Computed values

| Crystal | Symmetry | Case | Method | Remark | Result |
|---|---|---|---|---|---|
| Au5In | P2/m | - | SevenNet-0 (machine-learned potential) | - | K0 121 GPa |
| tetragonal Mg2YAu2(100) surface | I4/mmm | slab thickness = 6.1 Å | GGA-PBEsol | - | electron work function 3.67 eV |
| Cd4Al6O12Te | I-43m | neutral Cd interstitial, 46-atom cell, from the pure elements | GGA-PBEsol | - | E_f 2.01 eV |
| Zr3Ni | Cmcm | (100) surface, 8.0 Å film | r2SCAN meta-GGA | - | E_surf 1.86 J/m^2 |
| hexagonal TaCo3(0001) surface | P63/mmc | slab thickness = 8.2 Å | GGA-PBEsol | - | electron work function 4.99 eV |
| hexagonal Sc2GeTe | P63/mmc | Sb incorporated on the Ge sublattice (Sb_Ge), site fraction 1/8 | BEEF-vdW | doubtful: it includes the strain energy of another functional's geometry | substitutional energy -0.31 eV |
| orthorhombic perovskite CaCrO3(001) surface | - | slab thickness = 5.2 Å | r2SCAN meta-GGA | not the ground state | IP 5.07 eV |
| tetragonal Ag6SnSb | P4/mmm | Pb incorporated on the Sn sublattice (Pb_Sn), site fraction 1/4 | GGA-PBEsol | - | substitutional energy 0.46 eV |
| rhombohedral ZrAuCuNi3 | R3m | - | SevenNet-0 (machine-learned potential) | - | K0 169 GPa |
| monoclinic WTiSiGe3 | C2 | - | PET-MAD-S 1.6 (machine-learned potential) | - | atomic volume 14.9 A^3/atom |
| tetragonal Ta2CuAl5 | P4/mmm | neutral Ta monovacancy (V_Ta) (next to 12 Al), supercell of 32 atoms | GAM | - | DOS near EF (about ±0.4 eV) 0.491 states/eV per atom |
| La8Ru3Pt2 | P-1 | neutral Ru vacancy (7-fold site), 26-atom cell | HSE06 hybrid DFT | - | DOS near EF (about ±0.4 eV) 0.620 states/eV per atom |
| monoclinic AcHO2(100) surface | P21/m | slab thickness = 17.3 Å | HSE06 hybrid DFT | - | E_surf 0.47 J/m^2 |
| Fe3Pt5Co2 | P2/m | - | EAM (force field) | - | atomic volume 12.8 A^3/atom |
| monoclinic Pd4AuSn(110) surface | C2/m | slab thickness = 3.6 Å | r2SCAN+D3(BJ)+SOC | - | DOS near EF (about ±0.2 eV) 0.740 states/eV per atom |
| Hf3WAl8 | R3m | Zn substituting for Al (site 2 of 4), 1 in 32 | GGA-PBEsol | - | DOS near EF (about ±0.4 eV) 0.459 states/eV per atom |